Computed values

A15 AuV3; SCAN+rVV10; density of states N(E) averaged over approximately E_F ± 0.4 eV: 1.327 states/eV per atom
Yb2Ag3RuSi4 in C222; r2SCAN; density of states N(E) averaged over approximately E_F ± 0.4 eV: 2.288 states/eV per atom; highest phonon frequency at q = 0 for the cell used in the calculation: 455.3 cm-1; mixing enthalpy with respect to I4/mmm YbRu2Si2 and I4/mmm YbAg2Si2: 47.84 meV atom⁻¹